DFT results

r2SCAN+rVV10 predicts that a shorted capacitor of wurtzite Al0.67Sc0.33N (0001) between Al(111) electrodes (8 cation planes thick, ordered alloy with zigzag chains of the rarer cation, fcc Al strained to fit the film, abrupt single-domain model, polarized from bottom to top, with one N vacancy in the layer of cation plane 2 from the bottom, one per 55 Å², neutral cell, planes counted from the interface that the polarization points away from) (remark: not checked against measurements; an electrode reconstructed) has a defect-induced band shift relative to the Fermi level in cation plane 7 of -0.05 eV and a defect-induced band shift relative to the Fermi level in cation plane 8 of 0.00 eV.